## Pt8Cu2Au (C2/m)
r²SCAN results
colour CIELAB (L*): 88
colour CIELAB (a*): 0.00
colour CIELAB (b*): 4
colour CIELAB (C*): 4

## VAl (Cmmm)
r²SCAN results
colour CIELAB (L*): 78
colour CIELAB (a*): -1
colour CIELAB (b*): 1
colour CIELAB (C*): 1

## LuPtSn (P-62m)
r²SCAN results
colour CIELAB (L*): 76
colour CIELAB (a*): 0.00
colour CIELAB (b*): 8
colour CIELAB (C*): 8

## CoPdZn2 (P4/mmm)
r²SCAN results
colour CIELAB (L*): 77
colour CIELAB (a*): 1
colour CIELAB (b*): 6
colour CIELAB (C*): 6

## Y6Ge3Se2S (C2/m)
r²SCAN results
colour CIELAB (L*): 65
colour CIELAB (a*): 3
colour CIELAB (b*): 1
colour CIELAB (C*): 3

## La4GePS2 (P2/m)
r²SCAN+rVV10 results
colour CIELAB (L*): 59
colour CIELAB (a*): 2
colour CIELAB (b*): -4
colour CIELAB (C*): 4

## SrPdPtSn2 (I-4m2)
r²SCAN results
colour CIELAB (L*): 75
colour CIELAB (a*): 3
colour CIELAB (b*): 17
colour CIELAB (C*): 17

## La2Pt4SnSi3 (P-4m2)
r²SCAN results
colour CIELAB (L*): 73
colour CIELAB (a*): 3
colour CIELAB (b*): 0.00
colour CIELAB (C*): 3

## Cu5Au (Amm2)
r²SCAN results
colour CIELAB (L*): 85
colour CIELAB (a*): -1
colour CIELAB (b*): 6
colour CIELAB (C*): 6

## C40 TaSi2 (P6422)
r²SCAN results
colour CIELAB (L*): 76
colour CIELAB (a*): -2
colour CIELAB (b*): -3
colour CIELAB (C*): 4

## LaZn12 (I4/mmm)
r²SCAN results
colour CIELAB (L*): 88
colour CIELAB (a*): -2
colour CIELAB (b*): -1
colour CIELAB (C*): 2

## SrCaMg2Bi4 (I4mm)
r²SCAN+rVV10 results
colour CIELAB (L*): 65
colour CIELAB (a*): -4
colour CIELAB (b*): -14
colour CIELAB (C*): 14

## Sn4Te3Se (Cmmm)
r²SCAN+rVV10 results
colour CIELAB (L*): 88
colour CIELAB (a*): 1
colour CIELAB (b*): 2
colour CIELAB (C*): 2

## Ti4AuC2S (P-6m2)
r²SCAN results
colour CIELAB (L*): 74
colour CIELAB (a*): 5
colour CIELAB (b*): 2
colour CIELAB (C*): 6

## CaPt4Sn (F-43m)
r²SCAN results
colour CIELAB (L*): 83
colour CIELAB (a*): -4
colour CIELAB (b*): 4
colour CIELAB (C*): 5

## Hf3Ir2Si3 (Cmcm)
r²SCAN results
colour CIELAB (L*): 73
colour CIELAB (a*): 2
colour CIELAB (b*): 0.00
colour CIELAB (C*): 2